Simulation summary

With AK13, we obtain for Al5P3Sb2 [Imm2] an average electronic part of the relative permittivity of 7.687 and a polarization-averaged long-wavelength refractive index of 2.773. With PBEsol, we obtain for Y3ScAl4O12 [Pm] an average electronic part of the relative permittivity of 4.234 and a polarization-averaged long-wavelength refractive index of 2.058. With PBEsol, we obtain for Ba₂Al₃GaO₈ [P3] an average electronic part of the relative permittivity of 3.160, a polarization-averaged long-wavelength refractive index of 1.778 and a birefringence Δn (ne − no) of 0.003. With PBEsol, we obtain for Ba2PbSrO4 [Cmmm] an average electronic part of the relative permittivity of 5.191 and a polarization-averaged long-wavelength refractive index of 2.278. Calculations on CaSnCd2O4 [Pmm2] with PBEsol yield an average electronic part of the relative permittivity of 5.626 and a polarization-averaged long-wavelength refractive index of 2.372. Calculations on BaCaMgMoO₆ [F4̄3m] with PBEsol yield an average electronic part of the relative permittivity of 5.016, a polarization-averaged long-wavelength refractive index of 2.240 and a birefringence Δn (ne − no) of 0.000. Calculations on Cs3Rb2CuBi2 [R-3m] with PBEsol (remark: doubtful) yield an average electronic part of the relative permittivity of 8.124 and a polarization-averaged long-wavelength refractive index of 2.850. With PBEsol, we obtain for AgBSe₂ [I4̄2d] an average electronic part of the relative permittivity of 9.374 and a polarization-averaged long-wavelength refractive index of 3.062. With LDA, we obtain for HfNiGe [F-43m] (remark: doubtful) an average electronic part of the relative permittivity of 20.06 and a polarization-averaged long-wavelength refractive index of 4.479. Calculations on MgLi₂SiSeS₃ [Cm] with PBEsol yield an average electronic part of the relative permittivity of 4.525 and a polarization-averaged long-wavelength refractive index of 2.127. Calculations on Cs₂Pt₂NiSe₄ [Fmmm] with HLE16 (remark: doubtful) yield an average electronic part of the relative permittivity of 5.834 and a polarization-averaged long-wavelength refractive index of 2.416. With PBEsol, we obtain for Al4PAsSb2 [Cm] (remark: doubtful) an average electronic part of the relative permittivity of 10.75 and a polarization-averaged long-wavelength refractive index of 3.278. With PBEsol, we obtain for Cs₂SnF₆ [Fm3̄m] an average electronic part of the relative permittivity of 2.134, a polarization-averaged long-wavelength refractive index of 1.461 and a birefringence Δn (ne − no) of 0.000. With PBEsol, we obtain for Sn₅GeSi₆N₁₆ [P1] an average electronic part of the relative permittivity of 5.261 and a polarization-averaged long-wavelength refractive index of 2.294. Calculations on In₂AlGaSe₃Te [Pm] with AK13 yield an average electronic part of the relative permittivity of 6.174 and a polarization-averaged long-wavelength refractive index of 2.485. With N12, we obtain for K₂H₄CdCr₂O₁₀ [P1̄] an average electronic part of the relative permittivity of 2.872 and a polarization-averaged long-wavelength refractive index of 1.695. With PBEsol, we obtain for SnPbSb₂O₄Cl₂ [Amm2] an average electronic part of the relative permittivity of 6.256 and a polarization-averaged long-wavelength refractive index of 2.501. With r2SCAN+D3(BJ), we obtain for Be2HgZnSe4 [Cm] an average electronic part of the relative permittivity of 6.854 and a polarization-averaged long-wavelength refractive index of 2.618. With r2SCAN, we obtain for Zn₆Sb₃AsO₁₂ [Pc] an average electronic part of the relative permittivity of 3.566 and a polarization-averaged long-wavelength refractive index of 1.888. Calculations on NaAg3ZrSe2S2 [Cmm2] with GAM yield an average electronic part of the relative permittivity of 4.730 and a polarization-averaged long-wavelength refractive index of 2.175. Calculations on Na₃AgAu₂C₆ [C2/m] with PBEsol (remark: doubtful) yield an average electronic part of the relative permittivity of 4.846 and a polarization-averaged long-wavelength refractive index of 2.201. Calculations on Ge₃PO₄F₃ [P1] with PBEsol yield an average electronic part of the relative permittivity of 3.082 and a polarization-averaged long-wavelength refractive index of 1.756. Calculations on K₂SiF₂Br₂Cl₂ [Fmmm] with PBEsol yield an average electronic part of the relative permittivity of 2.668 and a polarization-averaged long-wavelength refractive index of 1.633. Calculations on Mg2ZnCdS4 [Cm] with PBEsol yield an average electronic part of the relative permittivity of 5.034 and a polarization-averaged long-wavelength refractive index of 2.244.